First-principles data

DFT (PBE) run on BaSr2Ti3O9 [P4/mmm] finished: enthalpy of formation = -3.1 eV per atom
DFT (PBEsol) run on Pb5C4Ge [Imm2] finished: D(E) averaged from about 0.2 eV below to about 0.2 eV above E_F = 0.108 states/eV per atom